Simulation summary

| crystal | symmetry | functional | calculated E_g [eV] |
|---|---|---|---|
| CuMgVO4 | Cmcm | an optimally tuned hybrid with spin-orbit coupling | 3.10 |
| α-Zr(SO4)2 | - | G0W0 with spin-orbit coupling | 6.67 |